Simulation summary

YMgCdIn in Pmmm
functional: r2SCAN
density ρ: 5.89 g/cm^3
formation energy with respect to competing phases: 34 meV per atom
cohesive energy per atom: 2.73 eV per atom
N(EF): 0.44 per eV per atom

Be3ZnPo4 in I-42m
functional: r2SCAN
density ρ: 7.20 g/cm^3
formation energy with respect to competing phases: 9 meV per atom
cohesive energy per atom: 2.86 eV per atom

Sc2InN in P6_3/mmc, No. 194
functional: PBEsol
density ρ: 5.43 g/cm^3
N(EF): 0.57 per eV per atom

CaNiF6 in R-3, No. 148
functional: r²SCAN+U
density ρ: 4.02 g/cm^3
formation energy with respect to competing phases: 14 meV per atom

BaCd2I6 in P2/c
functional: r²SCAN+rVV10
density ρ: 4.92 g/cm^3
formation energy with respect to competing phases: 67 meV per atom
cohesive energy per atom: 2.62 eV per atom

Li2Ba3CuAs3 in P-6m2, No. 187
functional: PBE
density ρ: 4.95 g/cm^3
formation energy with respect to competing phases: 22 meV per atom
cohesive energy per atom: 3.27 eV per atom

MgPtIn in F-43m
functional: PBEsol
density ρ: 8.89 g/cm^3
N(EF): 0.45 per eV per atom

Pd2CuH2 in I4/mmm, No. 139
functional: PBEsol
density ρ: 10.12 g/cm^3
N(EF): 0.19 per eV per atom

NaY3SiS7 in P6_3, No. 173
functional: r²SCAN+rVV10
density ρ: 3.71 g/cm^3
formation energy with respect to competing phases: 42 meV per atom
cohesive energy per atom: 5.26 eV per atom
experiment: density 3.821 g/cm³ (hexagonal, single crystal, calculated from cell, X-ray)

CrTiO5 in P4/n, No. 85
functional: r2SCAN
density ρ: 3.49 g/cm^3
formation energy with respect to competing phases: 35 meV per atom
cohesive energy per atom: 5.55 eV per atom

Sr2FeH6 in Fm-3m, No. 225
functional: r2SCAN
density ρ: 3.88 g/cm^3
formation energy with respect to competing phases: -140 meV per atom
cohesive energy per atom: 3.05 eV per atom

LiPt2Al in Fm-3m, No. 225
functional: r2SCAN
density ρ: 13.27 g/cm^3
formation energy with respect to competing phases: 18 meV per atom
cohesive energy per atom: 5.13 eV per atom
N(EF): 0.48 per eV per atom

Zn2Te3O8 in C2/c, No. 15
functional: r2SCAN
density ρ: 5.54 g/cm^3
formation energy with respect to competing phases: -15 meV per atom
cohesive energy per atom: 3.78 eV per atom

La2Hg2Cd12Zn3 in R-3m, No. 166
functional: r2SCAN
density ρ: 9.00 g/cm^3
formation energy with respect to competing phases: 37 meV per atom
cohesive energy per atom: 1.59 eV per atom
N(EF): 0.27 per eV per atom

BaLa2ZnO5 in I4/mcm, No. 140
functional: r2SCAN
density ρ: 6.74 g/cm^3
formation energy with respect to competing phases: -18 meV per atom
cohesive energy per atom: 5.91 eV per atom

La2B3N3 in P-62m
functional: r2SCAN
density ρ: 5.15 g/cm^3
formation energy with respect to competing phases: 475 meV per atom
N(EF): 0.42 per eV per atom

Na2H(OH) in P21/m
functional: r²SCAN+rVV10
density ρ: 1.85 g/cm^3
formation energy with respect to competing phases: 27 meV per atom
cohesive energy per atom: 2.93 eV per atom

NiSbSe in P2_13, No. 198
functional: r2SCAN
density ρ: 7.59 g/cm^3
formation energy with respect to competing phases: -15 meV per atom
cohesive energy per atom: 3.55 eV per atom
N(EF): 0.46 per eV per atom

Rb2K2BeP2 in R-3m
functional: r²SCAN+rVV10
density ρ: 2.26 g/cm^3
formation energy with respect to competing phases: 1 meV per atom
cohesive energy per atom: 2.57 eV per atom

Sr2Pb2Ti3O10 in Imm2
functional: rev-vdW-DF2
density ρ: 6.70 g/cm^3

alpha-SnO in P4/nmm
functional: r2SCAN
density ρ: 6.25 g/cm^3
formation energy with respect to competing phases: 41 meV per atom
cohesive energy per atom: 4.41 eV per atom
experiment: density 6.446 g/cm³ (tetragonal), cohesive energy 4.338 eV per atom (standard enthalpy of atomisation at 298 K)

Al2TiO5 in Cm
functional: r2SCAN
density ρ: 3.85 g/cm^3
formation energy with respect to competing phases: 105 meV per atom
cohesive energy per atom: 6.47 eV per atom
experiment: Al2TiO5 (Cmcm): density 3.68 g/cm³ (theoretical full density)

PdAu2O4 in P4/m
functional: PBEsol
density ρ: 8.67 g/cm^3

Cu3In2Al in P6/mmm, No. 191
functional: PBEsol
density ρ: 7.26 g/cm^3
N(EF): 0.34 per eV per atom